Computed values

Formula & Space group & Functional & Remark & Energy of formation [eV per atom] \\
\hline
Pd2BaGe & R-3m & r2SCAN+rVV10 & doubtful: it includes the strain energy of another functional's geometry & -0.68 \\
MoZrTi2S8 & C2/m & r²SCAN & doubtful: it includes the strain energy of another functional's geometry & -1.35 \\
yttrium platinum borocarbide & I4/mmm & PBEsol & - & -0.65 \\
BeHg3S4 & I-42m & PBEsol & - & -0.40 \\